We ran MACE-MPA-0 (machine-learned potential) on KNa3In2Al2 in P-4m2 (+1% uniaxial strain along [110], other dimensions held) and found that its energy difference ΔE with respect to the unstrained lattice is 0.250 meV atom⁻¹ and its uniaxial tensile stress (negative in compression) is 0.309 GPa.

When In₂Al₂P₃As in R3m is calculated with optB88-vdW, the theoretical energy band gap is 0.78 eV.

When PbGe₇ in Pmm2 is calculated with DFT (PBEsol), the mean density of states in a window of roughly ±0.2 eV centred on EF is 0.074 states/eV per atom.

We ran r2SCAN+SOC on AuAgPb₃ in C2 and found that its mean density of states in a window of roughly ±0.2 eV centred on EF is 0.401 states/eV per atom.

When LaAgOSe in P3m1 is calculated with MACE-MPA-0 (machine-learned potential) (remark: doubtful; without LO-TO splitting), the highest-frequency Γ mode without LO–TO splitting is 238 cm⁻¹.

When NbMo₃N₄ in P-6m2 is calculated with revPBE (remark: doubtful: it includes the strain energy of another functional's geometry), the E_form is -0.43 eV per atom.

We ran rigid-ion Morse (force field) on BaCaZr2O6 in Pmm2 (remark: without LO-TO splitting) and found that its highest-frequency Γ mode without LO–TO splitting is 898 cm⁻¹.

We ran r2SCAN meta-GGA on Ru3Ir5 in Amm2 (+2.4% biaxial strain in the (001) plane, other dimensions held) and found that its average distance from each atom to its closest neighbor is 2.728 Å, its shortest Ir–X distance (X in the first shell) is 2.726 Å and its longest Ir bond length in the first coordination shell is 2.802 Å.

When willemite-II Si₃N₄ (at 1.5 GPa) is calculated with HSE06@PBE, the theoretical energy band gap is 5.51 eV. When Si3N4 (amorphous) at ambient pressure is measured, the band gap is 5.0 eV (approximate value).

We ran r2SCAN meta-GGA on Cu₂AlInTe₄ in I-4 and found that its volume is 28.8 Å^3/atom.

When Rb6BiAs in P4/mmm (at 1.5 GPa) is calculated with DFT (PBE), the volume is 39.3 Å^3/atom.

We ran SevenNet-l3i5 (machine-learned potential) on ZrTi₆N₇ in C2/m and found that its bulk modulus K is 283 GPa.